Simulation summary

Ta3SeS5, isolated sheet | DFT-PBEsol | mean nearest-neighbour distance: 2.469 Å | out-of-plane distance between the outermost atoms: 3.232 Å | unit cell dimension a: 5.795 Å | average nearest-neighbor distance around S (CN = 3): 2.459 Å | average nearest-neighbor distance around Se (CN = 3): 2.591 Å